Calculated properties

With PBEsol, we obtain for the band of the umbrella of CH3 bonded to O (3 modes per cell) at the reacting site after the step O-H* + Si(nPr)(OMe)3 → O-Si(OMe)3* + C3H8 on SiO2 (amorphous, surface OH: 4.1 nm⁻²) (slab model with a cell area of 1.5 nm²) (remark: not checked against measurements; one small patch, and a learned potential made the glass; the product may have lower forms; rough, from few k-points) an integrated IR absorption intensity per cell, summed over both in-plane polarisations of 14 km/mol.
With rev-vdW-DF2, we obtain for the band of the Si-H stretch of SiH bonded to three Si (5 modes per cell) at the reacting site before the step Si-H* + Hf(MeCp)2Me(OMe) → Si-Hf(MeCp)2(OMe)* + CH4 on 2×1-reconstructed (100) face of silicon with one hydrogen atom chemisorbed on every dimer atom (slab model with a cell area of 1.2 nm²) (remark: not checked against measurements) an out-of-plane IR intensity per cell of 86 km/mol.